Simulation summary

At the r2SCAN level, interstitial hydrogen in low-density amorphous InGaZnO4 (5.24 g/cm³) (q = -1, hydroxyl, r(O–Zn) = 1.96 Å, r(O–In) = 2.16 Å, r(H···O) = 2.0 Å for the next-nearest O) (remark: a learned potential made the glass; this method's wavenumbers just missed their lab check) shows an O-H stretching mode frequency (harmonic) of 3519 cm^-1, an O-H bond length of 0.976 Å and a H Bader charge of 0.59 e.